DFT results

compound, case, functional, d(Br–H) at the TS (bond formed) [Å], transition-state interatomic distance of the Ge–H bond broken in the reaction [Å], transition-state interatomic distance of the Ge–Br bond broken in the reaction [Å], "νi(TS), lower bound [cm^-1]"
"2×1-reconstructed Ge(001), otherwise Cl-terminated", "reaction Br* + H* → HBr(g) (recombinative desorption) at the two atoms of one dimer (Ge-Br and Ge-H), in-plane supercell area 2.56 nm²", r2SCAN+rVV10, 1.50, 2.31, 2.66, 75